Calculated properties

## orthorhombic ordered SnSb1.5As1.5 [Fmm2]
WC results
remark: doubtful: it includes the strain energy of another functional's geometry
energy of mixing from SnSb3 and SnAs3 in the Pmm2 structure: -11.62 meV/atom